First-principles data

p(2×1)-O/Mo(110) (0.5 ML, threefold hollow), surface Mo atom (bonded to 2 O and 10 Mo, and to O of the adsorbate; 1.1 Å below the adsorbate-free surface's top heavy atom) beside intact adsorbed tricarbonyl(2,3-dimethylbutadiene)ruthenium, adsorbed at a surface density of 0.89 × 10¹⁴ per cm²
functional: r2SCAN on r2SCAN+rVV10 geometries
remark: at best metastable, as a reacted form is lower
Bader charge on Mo in the ground state: 0.79 e
Mo Bader charge (core-hole state, incl. hole charge): 0.33 e